Formula	Space group	System	Method	Closest carbon–oxygen distance, charge state -2 [Å]	Displacement of C from the lattice site in charge state -2 [Å]
ordered Hf0.5Zr0.5O2	No. 65	C_Hf	DD-RSH-CAM	1.26	1.86